| compound | case | method | remark | gold–germanium distance for the 4 closest germanium neighbors [Å] |
|---|---|---|---|---|
| zinc-blende Ge0.5Si0.5 | Au incorporated on the Si sublattice, modeled as ordered, charge state q = +1 | hybrid DFT (HSE06) | rough, as its electronic state depends on the k-points | 2.51 |